DFT results

- CrSb(SeO3)4 (No. 14), 121Sb Mössbauer spectroscopy: r2SCAN meta-GGA Sb isomer shift relative to InSb 8.13 mm/s, Sb quadrupole coupling constant 2.40 mm/s, main component V_zz of the EFG tensor at Sb -5.47 ×10²¹ V/m², η of the EFG at Sb 0.37
- CsKCuSb (No. 63), 121Sb Mössbauer spectroscopy: r2SCAN+rVV10 Sb isomer shift relative to InSb 1.43 mm/s, Sb quadrupole coupling constant -0.52 mm/s, main component V_zz of the EFG tensor at Sb 1.20 ×10²¹ V/m², η of the EFG at Sb 0.38